1. hexagonal AgBaAs in P6₃/mmc, no. 194: r²SCAN formation energy -0.95 eV/atom
2. (001) orthorhombic Ga₆Mn₂Hf₃ surface in Pmmn, no. 59: r²SCAN γ_surf 1.63 J/m²
3. monoclinic Ba₂SiSe₃S in P2₁, no. 4: HSE06 calculated band-gap energy 3.58 eV
4. monoclinic Bi₃LaS₆ in P2₁/m, no. 11, light: 520, lifetime: 1, gap: HSE06, bands: semilocal: AMSET (on r2SCAN's bands) μn in the cell 14.3 cm²/(V s), hole drift mobility in the PV cell 5.7 cm²/(V s)